We ran GW (G0W0@PBE) on Ba2AlO3Br (space group P4/nmm) and found that its calculated Eg^dir is 5.115 eV.